Relaxed structures from a DFT study of a P vacancy near the interface of Al2O3 on In-terminated InP(001)

They can include metastable forms and reference structures, such as a clean host or a free molecule. Learned potentials proposed many of the starting structures, and made any amorphous part.

A periodic cell (Al116H4In112O196P95, charge -1), relaxed in HSE06:
523
Lattice="11.8136 11.8136 0 -11.8136 11.8136 0 0.3338 0.4991 31.6408" pbc="T T T"
In -5.434 5.686 0.035
In -5.311 17.667 0.02
O -3.956 10.784 0.124
O 7.865 10.846 0.11
In -11.334 11.929 0.118
In 0.551 11.939 0.138
In -2.849 3.073 0.177
In 2.752 3.372 0.246
In -0.316 6.308 0.165
In 2.669 15.088 0.338
In -0.854 18.337 0.331
In -5.771 11.764 0.509
In 6.045 11.837 0.453
In -2.902 9.185 0.935
In -8.898 9.059 1.005
In 2.977 9.092 1.018
In 8.921 9.297 0.975
P 4.55 4.801 1.526
P -4.353 13.585 1.615
P 4.492 16.537 1.59
P -1.519 4.656 1.706
P 7.417 13.578 1.722
P 1.562 1.736 1.814
P 1.379 7.412 1.837
P -4.517 7.458 1.793
P -1.164 10.721 1.85
P 1.357 19.2 1.827
P 10.678 10.794 1.944
P 1.371 13.589 1.941
P -4.242 19.17 1.86
P -7.287 10.597 2.086
P 4.571 10.629 2.099
In -2.162 17.541 2.895
In -5.814 15.185 3.1
In 0.028 3.205 3.192
In 3.092 6.072 3.213
In -2.776 12.127 3.185
In 8.982 12.135 3.244
In 5.894 15.071 3.162
In 3.04 17.914 3.246
In -2.965 6.08 3.271
In 6.076 8.899 3.296
In 0.07 9.087 3.327
In -0.256 15.241 3.26
In 0.151 20.908 3.342
In -5.828 8.974 3.403
In -8.803 12.192 3.39
In 2.917 12.178 3.378
P -4.184 16.527 4.544
P 1.571 4.626 4.686
P -1.442 7.57 4.724
P 7.532 10.531 4.671
P -4.285 10.583 4.662
P -7.189 13.641 4.691
P 4.547 13.56 4.748
P 1.599 16.406 4.722
P -1.348 19.342 4.668
P -1.418 1.792 4.77
P -4.425 4.627 4.755
P -7.369 7.571 4.818
P 4.489 7.561 4.758
P 1.579 10.527 4.802
P -10.202 10.603 4.809
P -1.422 13.52 4.809
In 6.026 12.002 6.145
In -5.718 17.882 6.091
In -2.823 20.832 6.127
In 0.062 0.256 6.198
In -2.913 3.205 6.242
In 3.068 3.198 6.19
In 0.098 6.119 6.167
In -2.87 9.099 6.194
In 3.064 9.067 6.244
In 0.058 12.02 6.215
In -5.778 12.064 6.151
In -2.933 15.013 6.173
In 3.047 14.995 6.229
In 0.156 17.942 6.168
In -5.85 6.116 6.251
In -8.773 9.114 6.281
P 4.561 4.674 7.642
P 7.481 7.595 7.636
P 10.415 10.541 7.646
P -1.383 16.472 7.64
P 1.574 1.723 7.668
P -1.394 4.675 7.682
P -4.356 7.628 7.681
P 1.554 7.592 7.684
P -1.403 10.539 7.706
P -7.258 10.608 7.682
P 4.543 10.566 7.681
P -4.35 13.52 7.698
P 1.558 13.5 7.685
P 7.455 13.488 7.69
P 4.509 16.455 7.734
P 1.565 19.427 7.718
In 0.087 3.186 9.143
In 3.065 6.12 9.121
In -2.865 6.158 9.146
In 6.012 9.063 9.127
In 3.038 12.031 9.146
In 8.952 12.011 9.137
In -8.774 12.057 9.146
In -5.83 15.001 9.147
In 0.068 14.994 9.127
In -2.843 17.948 9.111
In 0.067 20.905 9.149
In -5.822 9.104 9.162
In 0.073 9.065 9.158
In -2.869 12.041 9.156
In 5.994 14.976 9.168
In 3.036 17.947 9.174
P -1.385 1.689 10.621
P -4.338 4.672 10.624
P 1.554 4.684 10.618
P -7.286 7.601 10.642
P 4.531 7.586 10.622
P 7.471 10.543 10.627
P -10.276 10.583 10.621
P -4.343 10.565 10.647
P 1.537 10.564 10.626
P -7.312 13.538 10.635
P -1.385 13.512 10.637
P 4.499 13.515 10.639
P -4.335 16.491 10.609
P 1.529 16.484 10.63
P -1.394 19.416 10.637
P -1.391 7.599 10.659
In 3.001 9.045 12.042
In -2.85 3.198 12.073
In 3.012 3.203 12.082
In -5.8 6.136 12.128
In 0.084 6.127 12.136
In 6.019 6.133 12.119
In -2.881 9.072 12.11
In 8.934 9.062 12.101
In 0.07 12.031 12.134
In 11.884 12.036 12.135
In -5.809 12.075 12.089
In 6.01 12.054 12.08
In -2.858 15.02 12.073
In 3.007 15.009 12.076
In 0.071 17.948 12.133
In 2.991 20.875 12.05
P -7.33 10.543 13.468
P 4.483 10.534 13.465
P 7.48 13.567 13.549
P 1.523 1.772 13.582
P -1.39 4.635 13.617
P 4.51 4.648 13.573
P -4.299 7.579 13.637
P 1.544 7.631 13.616
P -1.441 10.548 13.608
P 10.371 10.545 13.599
P -4.333 13.576 13.557
P 1.52 13.581 13.584
P -1.398 16.456 13.618
P 4.502 16.458 13.569
P -4.3 19.39 13.636
P 1.538 19.447 13.615
In 3.049 12.046 14.899
In -8.764 12.052 14.903
In 3.023 6.105 15.032
In -5.815 9.16 14.952
In 5.999 9.156 14.951
In -2.89 12.094 15.047
In 8.923 12.09 15.041
In 3.018 17.918 15.03
In -0.024 9.029 15.101
In -5.85 14.982 15.06
In 5.96 14.978 15.051
In -0.027 20.844 15.101
In 0.045 3.185 15.155
In -2.837 6.067 15.152
In 0.039 15.001 15.153
In -2.838 17.885 15.158
P 4.614 7.579 16.433
P 1.418 10.742 16.373
P -7.158 13.279 16.45
P 4.647 13.283 16.446
P 4.616 19.391 16.43
P 1.422 22.554 16.372
P -4.533 10.763 16.458
P 7.277 10.765 16.451
P 1.58 4.685 16.581
P -1.413 13.462 16.636
P 10.404 13.457 16.628
P -4.371 16.387 16.63
P 7.44 16.386 16.62
P 1.571 16.503 16.584
P -1.306 7.448 16.721
P -1.305 19.266 16.725
In 2.963 9.102 17.437
In 2.969 20.917 17.437
In -3.003 9.102 17.52
In 8.808 9.106 17.515
In -8.763 14.733 17.656
In 3.035 14.731 17.654
In -5.494 6.418 17.956
In 6.319 6.421 17.955
In 8.827 14.777 18.14
In 0.312 0.442 18.156
In 0.306 12.256 18.163
In -2.992 14.776 18.156
In 0.482 6.148 18.44
O 1.487 7.938 18.359
In 6.033 12.151 18.448
O 1.497 19.754 18.362
In -5.776 12.148 18.458
In 0.489 17.967 18.454
O -4.519 8.092 18.586
O 7.29 8.098 18.582
O 1.495 2.026 18.773
O 1.487 13.838 18.787
O 7.747 13.21 19.137
O -4.07 13.21 19.162
O -7.398 15.109 19.167
O 4.396 15.12 19.166
H -2.225 4.014 19.28
O -9.119 10.12 19.303
O 2.68 10.12 19.3
O -3.2 10.214 19.342
O 8.615 10.219 19.334
H -2.234 15.821 19.303
O 3.326 5.956 19.674
Al 1.301 8.988 19.74
O 3.323 17.783 19.687
Al 1.317 20.804 19.745
O -6.181 10.242 19.805
O 5.625 10.244 19.8
O -7.497 12.477 19.775
O 4.304 12.481 19.755
O 0.655 4.582 19.9
Al -4.686 9.275 19.903
Al 7.127 9.281 19.9
O 0.653 16.394 19.91
Al 4.555 4.802 20.008
O -0.4 9.342 20.001
Al 4.546 16.623 20.009
O -5.789 17.625 19.954
O 6.019 17.629 19.957
O -0.383 21.157 19.998
O -0.329 11.79 20.078
O 11.5 11.788 20.07
Al 1.09 2.907 20.233
Al 1.084 14.721 20.247
Al -1.742 10.639 20.322
Al 10.082 10.639 20.309
Al -7.843 10.827 20.328
Al 3.961 10.832 20.317
O -0.128 6.93 20.617
O -0.115 18.745 20.614
Al 4.343 14.033 20.747
Al -7.461 14.029 20.76
Al 7.921 13.228 20.948
O -0.432 2.453 21.01
Al -3.893 13.227 20.974
O -0.439 14.271 21.03
Al 3.028 6.779 21.141
O 2.231 8.31 21.095
O 6.211 13.992 21.117
O 2.241 20.13 21.106
O 2.558 2.91 21.227
O -5.597 13.986 21.154
O 2.553 14.731 21.242
Al 3.035 18.6 21.161
O -2.334 12.25 21.344
O 9.488 12.249 21.32
Al 0.382 5.479 21.385
O -4.698 8.215 21.371
O 7.117 8.211 21.364
Al 0.389 17.296 21.395
Al -5.665 6.7 21.532
Al 6.15 6.697 21.524
Al -0.884 8.321 21.491
Al -0.868 20.138 21.487
O -2.284 9.518 21.592
O -7.107 15.811 21.596
O 4.703 15.818 21.597
O -2.277 21.322 21.568
O -3.32 14.862 21.718
O 8.494 14.861 21.689
Al -0.487 12.591 21.785
Al 11.339 12.591 21.779
O -8.659 10.637 21.989
O 3.138 10.641 21.978
Al -1.596 3.234 22.131
O 2.047 5.625 22.131
O 4.486 6.877 22.123
O 7.263 11.959 22.131
Al -5.154 15.472 22.147
Al 6.65 15.476 22.123
O 2.05 17.445 22.142
O 4.492 18.707 22.146
O -4.548 11.965 22.178
Al -1.596 15.063 22.154
O 4.238 12.968 22.34
O -0.95 4.872 22.395
O -7.57 12.973 22.369
O -0.942 16.697 22.408
O 1.188 12.704 22.55
O -4.946 17.24 22.548
O 6.867 17.241 22.547
Al 3.008 4.053 22.588
O -2.002 7.37 22.625
Al 2.118 9.245 22.614
O -10.613 12.7 22.552
Al 3.013 15.879 22.602
O -1.979 19.188 22.629
Al -3.375 20.362 22.65
Al 2.126 21.059 22.629
Al -3.39 8.554 22.669
O 0.299 9.04 22.671
O 0.31 20.853 22.675
Al 5.912 12.875 22.812
Al -5.898 12.883 22.853
Al -2.91 11.523 23.031
Al 8.91 11.52 22.995
Al -8.998 12.119 23.006
Al 2.81 12.129 22.991
O 10.807 11.444 23.178
O -1.016 11.454 23.202
O -0.892 2.293 23.456
O -0.902 14.125 23.484
Al -1.642 6.003 23.64
O -5.346 14.481 23.608
O 6.456 14.475 23.564
Al -1.62 17.835 23.664
O 1.553 3.702 23.756
O 2.844 8.089 23.766
O -3.327 9.97 23.846
O 8.499 9.97 23.812
O 1.558 15.526 23.778
O 2.841 19.907 23.795
O 4.087 4.722 23.874
O 4.082 16.56 23.887
Al 0.969 2.019 23.955
Al 3.757 6.537 23.959
O -4.271 7.698 24.013
O 7.569 7.695 24.003
Al -0.09 10.206 23.963
Al 0.969 13.842 23.952
Al 3.76 18.369 23.992
Al -0.085 22.022 23.963
Al -4.656 6.007 24.248
O 1.735 10.309 24.226
O -3.044 12.913 24.214
O 8.775 12.914 24.153
Al -4.665 17.83 24.244
O 1.744 22.131 24.23
O -2.945 17.001 24.45
O -2.96 5.19 24.451
O 2.736 13.032 24.541
O -0.177 6.346 24.592
O -5.711 12.248 24.636
O 6.099 12.24 24.58
O -9.076 13.015 24.558
O -0.15 18.153 24.621
Al 1.104 5.09 24.843
O 5.269 6.835 24.821
Al 7.272 13.54 24.792
Al -4.544 13.552 24.858
Al 1.139 16.907 24.889
O 5.247 18.65 24.891
Al -1.586 13.462 25.144
Al 10.218 13.468 25.117
Al 2.337 8.94 25.232
Al 8.126 8.962 25.248
O 2.53 5.954 25.345
Al -3.708 8.951 25.28
Al 2.348 20.775 25.26
O 0.191 1.43 25.42
O -0.878 9.558 25.395
O 0.193 13.214 25.407
Al -6.84 16.348 25.384
Al 4.952 16.398 25.423
O -5.097 16.566 25.417
O 6.7 16.58 25.426
O 2.558 17.772 25.417
O -0.86 21.379 25.399
O 6.301 9.573 25.538
O -5.513 9.566 25.605
O -2.405 19.403 25.736
O -2.44 7.592 25.764
Al -3.382 4.136 25.916
Al -0.522 7.753 25.871
Al -3.357 15.962 25.902
Al -0.494 19.575 25.894
O -1.676 3.335 25.988
Al 5.348 8.175 25.998
O -1.665 15.137 26.036
Al -6.47 8.165 26.082
Al -5.77 11.24 26.109
Al 6.037 11.243 26.06
Al -8.174 13.195 26.08
Al 3.653 13.218 26.061
O -7.253 14.764 26.135
O 4.544 14.795 26.146
O 7.764 14.311 26.231
O 3.668 8.716 26.34
O -4.033 14.327 26.315
O 0.97 4.284 26.43
O 1.176 8.314 26.373
O 1.193 20.126 26.393
O 3.67 20.572 26.382
O 9.676 12.294 26.497
O 1.006 16.086 26.467
O -2.142 12.289 26.563
O 4.524 11.819 26.726
O 8.519 9.749 26.831
O -7.276 11.826 26.783
O -3.281 9.738 26.875
Al -1.593 10.502 26.862
Al 10.218 10.532 26.854
Al 0.701 0.982 27.006
O 4.411 5.331 26.968
Al 0.741 12.764 26.972
Al 2.543 5.085 27.109
O 4.424 17.144 27.052
Al -0.457 3.6 27.247
O -0.784 6.533 27.202
Al -2.548 6.65 27.248
O 6.459 7.478 27.219
O 0.213 11.16 27.227
Al 2.541 16.913 27.21
O -0.767 18.363 27.239
Al -2.524 18.495 27.235
O 0.206 22.997 27.242
O -5.313 7.461 27.274
O -9.47 13.245 27.318
O 2.359 13.251 27.301
Al -0.408 15.394 27.267
O 6.892 12.091 27.41
O -3.232 16.898 27.43
O -3.239 5.063 27.452
O -4.913 12.098 27.467
Al 8.372 13.118 27.601
Al 2.549 8.074 27.735
Al -3.446 13.124 27.658
Al 2.524 19.903 27.777
Al 4.746 15.448 27.918
Al -7.093 15.473 27.885
O -0.321 2.008 28.046
O -0.293 13.772 28.02
O 1.871 6.422 28.076
Al -4.19 8.878 28.25
Al 7.543 8.916 28.176
O 1.821 18.253 28.179
O 2.992 3.799 28.34
Al 5.445 6.375 28.251
Al 5.493 18.142 28.296
O -1.067 21.263 28.348
O -1.037 9.405 28.37
O 3.012 15.599 28.407
O 5.948 9.731 28.529
Al 5.338 12.137 28.536
O 4.094 19.367 28.549
Al 0.227 6.14 28.556
O 4.075 7.547 28.562
Al -6.478 12.197 28.579
O -6.985 13.915 28.643
O 4.829 13.869 28.628
O -5.784 16.507 28.626
O -3.086 19.347 28.602
O -3.019 7.489 28.668
O -5.748 9.689 28.655
Al 0.403 10.297 28.726
O 8.489 14.513 28.745
O 6.094 16.441 28.663
Al 0.159 17.959 28.671
O -0.174 4.44 28.822
O 1.987 9.497 28.849
O -0.183 16.218 28.847
Al 0.34 22.192 28.783
O -3.517 14.587 28.934
Al 7.821 16.081 28.93
Al -4.073 16.258 28.876
O 1.935 21.351 28.874
Al -8.807 13.747 28.955
Al 3.014 13.714 28.959
O 9.185 12.173 29.059
O -2.633 12.271 29.144
O 3.635 11.927 29.322
O -8.164 11.959 29.356
Al -1.007 12.898 29.398
Al 10.647 13.057 29.436
Al 5.12 8.587 29.544
Al -6.688 8.558 29.577
Al -1.924 20.313 29.602
Al -1.829 8.41 29.664
O -3.324 9.601 29.702
O 8.341 9.601 29.655
O -0.34 7.144 29.803
O 6.083 7.144 29.911
O 0.024 11.577 29.913
O -0.63 18.872 29.875
O -0.043 23.543 29.907
O -5.764 7.087 29.96
Al -8.841 10.518 29.988
Al 2.983 10.499 29.987
Al -3.806 11.229 30.011
Al 8.01 11.257 29.999
O 6.398 12.035 30.034
O 1.686 2.161 30.146
O -5.391 12.072 30.062
O 1.633 13.876 30.114
Al 0.538 3.51 30.192
Al 0.505 15.26 30.219
O -3.746 4.831 30.64
O -0.981 14.205 30.649
O -3.756 16.711 30.583
O -0.947 2.521 30.728
O -7.679 9.392 30.711
O 4.149 9.383 30.718
H -7.602 14.915 30.807
H 4.136 14.712 30.964
In -3.008 14.765 31.042
O 1.255 4.765 31.199
O -1.393 20.697 31.245
O 1.208 16.415 31.289
O -1.495 8.421 31.416
O 2.137 10.845 31.475
O -9.706 10.859 31.463
